According to rev-vdW-DF2, the band of the bend of OH bonded to Al and Si (the higher in wavenumber of 2 such; one mode per cell) at the reacting site after the step O-SiMe3* + AlMe3 → O-AlMe2* + SiMe4 (earlier: SiMe3(NMe2) binds at O-H and loses NMe2 as HNMe2) on α-cristobalite SiO2(101) with 4.9 single silanols per nm² (1.6 nm² cell) (remark: not checked against measurements; the product may have lower forms) has an IR intensity per cell from the dynamic dipole normal to the surface of 100 km/mol.